Simulation summary

crystal	space group	system	method	remark	ΔE vs. the undeformed cell [meV per atom]	average in-plane stress (tensile positive) [GPa]
Mo2SSe3	P-6m2, No. 187	+1.5% biaxial strain in the (0001) plane, other dimensions held	GFN1-xTB (tight binding)	doubtful: it relaxed to a cell whose proportions differ from the given one's by over 8%	4.368	2.311
Na5Cl4Br	R-3m, No. 166	+1.2% biaxial strain in the (11-20) plane	PET-OMat-S (machine-learned potential)	-	0.909	0.496
Ir7Pt	Cmmm, No. 65	-1.2% biaxial strain in the (010) plane	GFN1-xTB (tight binding)	-	3.987	-4.000
Li2TaNbO6	Amm2, No. 38	+3% biaxial strain in the (100) plane	PBE	-	7.363	2.850
Ag3Sb	P-6m2	+2% biaxial strain in the (0001) plane	vdW-DF2	-	2.955	0.972
Co4GeSi3	R3, No. 146	-2% biaxial strain in the (10-10) plane	PET-MAD-S 1.6 (machine-learned potential)	-	10.34	-8.044
Mg2ZnO3	P-3m1, No. 164	+1% biaxial strain in the (0001) plane	PBEsol	-	1.491	2.288
Ni3Au3Sn2	Pm	+1% biaxial strain in the (001) plane	MACE-MPA-0 (machine-learned potential)	-	1.129	1.129